Calculated properties

crystal	space group	theory	calculated smallest direct gap [eV]	median ħω of optical transitions [eV]	experiment
hexagonal SrO (strontium oxide)	P63/mmc	HSE06 hybrid DFT	4.511	10.01	SrO (phase not stated): smallest direct gap 5.79 eV (2 K, at X)